DFT results

formula; space group; system; method; remark; result
amorphous indium-gallium oxide (1:1 In:Ga); -; "O atom (bonded to 1 In and 2 Ga; 2.51 Å from the defect) at an O vacancy (charge +2; the missing O was bonded to 3 In; nearest metals In at 1.9 Å, In at 2.3 Å, In at 2.4 Å, In at 3.1 Å and Ga at 3.2 Å)"; LAK on r2SCAN geometries; "such values missed their lab check; a learned potential made the glass"; ¹⁷O quadrupole coupling C_Q (eQV_zz/h) 3.63 MHz
tetragonal LaAuAl3; I4mm, no. 107; r2SCAN-optimized geometry; r2SCAN + Boltzmann transport with a constant mean free path; this method missed its lab check; "apparent carrier concentration from the magnitude of the mean Hall coefficient at 295 K 1.59 ×10²² cm⁻³; Hall-effect mobility at 295 K per nm of carrier mean free path 1.74 cm²/(V s)"
monoclinic HfO2; P21/c; In on Hf's site next to a vacancy of O, on the O site with 3 Hf neighbours at a mean 2.08 Å, net spin 0 μB at charge -1 and 1 μB at charge -2; DD-r2SCAN; "the host also self-traps holes; such values missed their lab check"; full width at half maximum of the emission band at 0 K for hole capture at charge -2 0.50 eV
an extra In atom in amorphous Al2O3; -; charge +3, mean over cells' lowest sites; r2SCAN; a learned potential made the glass; "q_Bader(In) 1.96 e; total magnetization 0 Bohr magnetons"
orthorhombic Al6Re; Cmcm, no. 63; Al_i defect; PBEsol + transition-state theory with r2SCAN vibrations; the same calculation in r2SCAN missed its lab check on diffusion in compounds; log₁₀ of the defect's own diffusivity parallel to b (cm²/s, not multiplied by defect concentration) at 300 °C -7.7
lanthanum- and aluminum-doped Pca2_1 ZrO2 with the two dopants on 6.25% and 6.25% of the cation sites respectively and 3.12% of the O sites vacant for charge compensation; -; zero pressure, one Zr28La2Al2O62 SQS; r2SCAN+rVV10; the polar phase is strongly distorted; "volume per cation site 34.45 Å3; mean displacement of the anions along the polar axis from the cubic fluorite positions 0.211 Å"
bare ruthenium(0001); -; "reaction RuCpEt(CO)2 → C9H9O2Ru* + H* (by C-H scission; RuCpEt(CO)2 = dicarbonyl(cyclopentadienyl)(ethyl)ruthenium) at a full inhibitor layer of acetic acid (bound by AcOH → C2H3O2* + ½ H2; 7.6 per nm²), cell footprint 1.57 nm², gas pressure set to 10 Pa"; transition-state theory on rev-vdW-DF2//r2SCAN+rVV10; "not checked against measurements; from a constrained structure, not a true saddle; the final products' energy is unknown; the inhibitors move aside, over an unknown barrier; with estimated vibrations"; "log10 of the net rate per site in s⁻¹ at 150 °C, ignoring competing reactions -42.6; log10 of the net rate per site in s⁻¹ at 250 °C, ignoring competing reactions -35.0; log10 of the net rate per site in s⁻¹ at 350 °C, ignoring competing reactions -29.9"
beta-Ga2O3; -; Sr_Ga defect, at the 4i position with 6 O nearest neighbours at 2.00 Å on average; HSE06; "a lower state may be missing; not checked against measurements"; emission linewidth at 300 K for electron capture by the 0 charge state 0.73 eV